ScVAs2Br2 (No. 6), ε_[010] = +0.5%, uniaxial by PBE+D3(BJ) => longest distance from Sc to its first shell of neighbours 2.702 Å
Tl2SnCl6 (Fm-3m), +1.6% biaxial strain in the (110) plane by HSE06@PBE => theoretical band gap 3.7 eV
TiWO5 (Pm), -2% biaxial strain in the (001) plane by r2SCAN => lattice constant a 6.021 Å, lattice constant b 3.634 Å, lattice constant c 7.481 Å, density 6.330 g/cm³, mean distance to the nearest neighbour 1.838 Å, shortest distance from Ti to its first shell of neighbours 1.834 Å
LuMg3 (No. 221) by PBE => elastic constant C44 39.01 GPa, Poisson's ratio (Hill average) 0.336
fluorite-type CoSi2 (Fm-3m) by PBE => density of states within about 0.2 eV of the Fermi level 0.350 states/eV per atom, mean Fermi velocity 7.387 10⁵ m/s
LiCaAlF6 (LiCAF) by PBE => density 2.862 g/cm³, mean distance to the nearest neighbour 1.910 Å, lattice constant a 5.080 Å, lattice constant c 9.761 Å, mean distance from the Al site to its 6 nearest neighbours 1.836 Å [measured: density 2.99 g/cm³ (trigonal, 300 K), a = 5.02, c = 9.67 Å (colquiriite)]
Pb2TiSnO6 (No. 107), (001) plane strained biaxially by +1.5% by r2SCAN => electron effective mass 0.70 m_e
Rh (P63/mmc) by vdW-DF-cx (remark: without LO-TO splitting) => highest zone-center phonon 247 cm-1
PtNi3GeSi3 (Pm), +3% uniaxial strain along [001] by r2SCAN => density of states within about 0.2 eV of the Fermi level 0.339 states/eV per atom, energy relative to the unstrained cell 5.726 meV/atom, uniaxial stress, positive in tension 4.288 GPa
TaNb3Co8 (P3m1), spins ferromagnetic by PBEsol (remark: doubtful) => magnetic moment 0.2 μB/atom
GaAl2Sb3 (Imm2) by r2SCAN+rVV10 => electron effective mass 0.17 m_e
NbReSe2Te2 (No. 10) by rev-vdW-DF2 => theoretical band gap 0.0 eV
Pt2Bi3As (No. 4) by PBEsol => density 12.92 g/cm³, mean distance to the nearest neighbour 2.652 Å, lattice constant a 6.550 Å, lattice constant b 6.544 Å, lattice constant c 6.559 Å, β of the conventional cell 92.85 °
PtNi5 (P2/m) by PBE => lattice constant a 4.390 Å, lattice constant b 2.605 Å, lattice constant c 6.214 Å, density 11.41 g/cm³, mean distance to the nearest neighbour 2.497 Å, β of the conventional cell 90.76 °
MgZnTe2 (P3m1), +3% biaxial strain in the (11-20) plane by PBEsol => lowest optical phonon at the zone centre (negative if imaginary) 40.88 cm⁻¹
L11 CoPt, ferromagnetic configuration by PBEsol => theoretical band gap 0.0 eV [measured: CoPt (P4/mmm): band gap 0 eV (metallic, no gap)]
ZrSiC2 (No. 160) by PBEsol => density 4.531 g/cm³, mean distance to the nearest neighbour 1.969 Å, lattice constant a 3.284 Å, lattice constant c 16.87 Å, mean distance from the Zr site to its 4 nearest neighbours 2.142 Å
Sn3Si5 (No. 160) by PET-MAD-S 1.6 (machine-learned potential) => lowest optical phonon at the zone centre (negative if imaginary) 47.49 cm⁻¹
Ca2TiSnO6 (No. 99), keeping the Pb2TiSnO6 lattice by PBEsol => mean distance to the nearest neighbour 2.056 Å, mean distance from the Ca site to its first shell of neighbours 2.746 Å
Mo3TaS8 (No. 187) by LDA => density of states within about 0.4 eV of the Fermi level 0.175 states/eV per atom
HfZrTi2S8 (Cmm2), +2% biaxial strain in the (001) plane by r2SCAN (remark: doubtful) => electron effective mass 0.54 m_e
MgZn2O3 (No. 36), (010) plane strained biaxially by -2% by PBE => lattice constant a 3.233 Å, lattice constant b 17.40 Å, lattice constant c 5.153 Å, density 4.652 g/cm³, mean distance to the nearest neighbour 1.982 Å, shortest distance from O to its first shell of neighbours 1.966 Å
Pb3ZrTi2O9 (No. 99) by LDA => theoretical band gap 1.8 eV
Pd4SiGe3 (I4mm), -1.6% uniaxial strain along [100] by WC => density of states within about 0.2 eV of the Fermi level 0.269 states/eV per atom, energy relative to the unstrained cell 2.569 meV/atom, uniaxial stress, positive in tension -3.556 GPa
CsFe2SiAs (I4mm), spins alternating (100) planes by PBEsol => density 5.219 g/cm³, mean distance to the nearest neighbour 2.534 Å
Sr2Fe2O5 (No. 123), treated as non-magnetic by PBE => lattice constant a 5.324 Å, lattice constant c 3.848 Å, density 5.586 g/cm³, mean distance to the nearest neighbour 2.039 Å
Ru2Co2Cu3Al7 (No. 99), (001) plane strained biaxially by +0.8% by PBE => magnetic moment 0.0 μB/atom
Cd3Hg3S5Se (No. 156) by PBEsol => bulk modulus 59 GPa
WO3 (No. 221), (001) plane strained biaxially by +0.75% by PBEsol (remark: without LO-TO splitting) => highest zone-center phonon 571 cm-1
RuRhAl (I4mm) by PET-OMat-S (machine-learned potential) (remark: without LO-TO splitting) => highest zone-center phonon 341 cm-1
low quartz (SiO2) by LDA => energy relative to the C2221 structure -12.04 meV/atom
TiGeO4 (No. 31) by MS2 => hole mass (harmonic mean over directions) 1.730 m_e